First-principles data

- Sr3YIrO6 in R-3c, 193Ir Mössbauer spectrum: DFT-r2SCAN Ir Mössbauer isomer shift with respect to iridium metal -1.72 mm/s
- Na$_{2}$PtIr$_{2}$Se$_{6}$ in C2/m, recoil-free γ-ray resonance absorption by iridium-193: DFT-r2SCAN Ir Mössbauer isomer shift with respect to iridium metal -0.84 mm/s
- Ca$_{2}$MnIr$_{2}$ in Immm, recoil-free γ-ray resonance absorption by iridium-193: DFT-r2SCAN Ir Mössbauer isomer shift with respect to iridium metal 1.89 mm/s
- CaIr$_{4}$Ge$_{6}$ in I$\bar{4}$2m, recoil-free γ-ray resonance absorption by iridium-193: DFT-r2SCAN Ir Mössbauer isomer shift with respect to iridium metal -0.25 mm/s
- CaIr$_{4}$B$_{4}$ in P4$_{2}$/nmc, recoil-free γ-ray resonance absorption by iridium-193: DFT-r2SCAN Ir Mössbauer isomer shift with respect to iridium metal -0.27 mm/s
- Cs$_{3}$Ir$_{2}$H$_{9}$ in P6$_{3}$/mmc, recoil-free γ-ray resonance absorption by iridium-193: DFT-r2SCAN Ir Mössbauer isomer shift with respect to iridium metal 0.45 mm/s
- TaIrPd in Cmcm, recoil-free γ-ray resonance absorption by iridium-193: DFT-r2SCAN Ir Mössbauer isomer shift with respect to iridium metal 0.84 mm/s
- Ba$_{2}$IrAuGe in P4/nmm, recoil-free γ-ray resonance absorption by iridium-193: DFT-r2SCAN Ir Mössbauer isomer shift with respect to iridium metal -0.52 mm/s
- LaNbIr$_{2}$Al in I$\bar{4}$m2, recoil-free γ-ray resonance absorption by iridium-193: DFT-r2SCAN Ir Mössbauer isomer shift with respect to iridium metal 2.13 mm/s
- YCoIrB$_{2}$ in I$\bar{4}$m2, recoil-free γ-ray resonance absorption by iridium-193: DFT-r2SCAN Ir Mössbauer isomer shift with respect to iridium metal 1.26 mm/s
- Fe$_{14}$IrGa in Cmmm, recoil-free γ-ray resonance absorption by iridium-193: DFT-r2SCAN Ir Mössbauer isomer shift with respect to iridium metal 1.02 mm/s
- Mg$_{3}$IrPd$_{2}$ in Cmmm, recoil-free γ-ray resonance absorption by iridium-193: DFT-r2SCAN Ir Mössbauer isomer shift with respect to iridium metal -0.39 mm/s
- Mg16IrAl12 in R3m, 193Ir Mössbauer spectrum: DFT-r2SCAN Ir Mössbauer isomer shift with respect to iridium metal 0.26 mm/s
- Ti3Ir2Zn3 in P-62m, 193Ir Mössbauer spectrum: DFT-r2SCAN Ir Mössbauer isomer shift with respect to iridium metal 2.14 mm/s
- SrCa$_{2}$Ir in Cmcm, recoil-free γ-ray resonance absorption by iridium-193: DFT-r2SCAN Ir Mössbauer isomer shift with respect to iridium metal 2.05 mm/s
- WIr$_{2}$Pt$_{4}$ in C2/m, recoil-free γ-ray resonance absorption by iridium-193: DFT-r2SCAN Ir Mössbauer isomer shift with respect to iridium metal -0.05 mm/s
- IrAuIn3 in P2, 193Ir Mössbauer spectrum: DFT-r2SCAN Ir Mössbauer isomer shift with respect to iridium metal -0.44 mm/s
- KRuIrO$_{6}$ in P312, recoil-free γ-ray resonance absorption by iridium-193: DFT-r2SCAN Ir Mössbauer isomer shift with respect to iridium metal 0.66 mm/s
- Ti$_{2}$Fe$_{2}$IrPdAl$_{2}$ in P$\bar{4}$m2, recoil-free γ-ray resonance absorption by iridium-193: DFT-r2SCAN Ir Mössbauer isomer shift with respect to iridium metal 1.08 mm/s
- CrFe$_{4}$Ir in F$\bar{4}$3m, recoil-free γ-ray resonance absorption by iridium-193: DFT-r2SCAN Ir Mössbauer isomer shift with respect to iridium metal 0.24 mm/s, QS(Ir) 0.00 mm/s
- IrSbS in Pca21, 193Ir Mössbauer spectrum: DFT-r2SCAN Ir Mössbauer isomer shift with respect to iridium metal -0.72 mm/s
- UIr3B2 in P6/mmm, 193Ir Mössbauer spectrum: DFT-r2SCAN Ir Mössbauer isomer shift with respect to iridium metal 0.16 mm/s
- La$_{8}$RhIr$_{3}$Au$_{3}$ in R$\bar{3}$m, recoil-free γ-ray resonance absorption by iridium-193: DFT-r2SCAN Ir Mössbauer isomer shift with respect to iridium metal 3.65 mm/s
- MgHfIr$_{2}$ in P4/mmm, recoil-free γ-ray resonance absorption by iridium-193: DFT-r2SCAN Ir Mössbauer isomer shift with respect to iridium metal 0.43 mm/s
- NiRuIr2 in P4/mmm, 193Ir Mössbauer spectrum: DFT-r2SCAN Ir Mössbauer isomer shift with respect to iridium metal 0.66 mm/s
- TiMnRuIr in F$\bar{4}$3m, recoil-free γ-ray resonance absorption by iridium-193: DFT-r2SCAN Ir Mössbauer isomer shift with respect to iridium metal 1.00 mm/s
- Y$_{3}$Ir$_{2}$ in R$\bar{3}$c, recoil-free γ-ray resonance absorption by iridium-193: DFT-r2SCAN Ir Mössbauer isomer shift with respect to iridium metal 2.83 mm/s
- Ca$_{8}$IrIn$_{2}$ in C2/m, recoil-free γ-ray resonance absorption by iridium-193: DFT-r2SCAN Ir Mössbauer isomer shift with respect to iridium metal 1.76 mm/s
- V$_{2}$Rh$_{6}$Ir in C2/m, recoil-free γ-ray resonance absorption by iridium-193: DFT-r2SCAN Ir Mössbauer isomer shift with respect to iridium metal 1.31 mm/s
- Rb$_{4}$IrO$_{4}$ in C2/m, recoil-free γ-ray resonance absorption by iridium-193: DFT-r2SCAN Ir Mössbauer isomer shift with respect to iridium metal 1.82 mm/s
- ScZrIrCu in F-43m, 193Ir Mössbauer spectrum: DFT-r2SCAN Ir Mössbauer isomer shift with respect to iridium metal 2.19 mm/s, QS(Ir) 0.00 mm/s
- CrRh$_{6}$Ir$_{2}$ in C2/m, recoil-free γ-ray resonance absorption by iridium-193: DFT-r2SCAN Ir Mössbauer isomer shift with respect to iridium metal 0.76 mm/s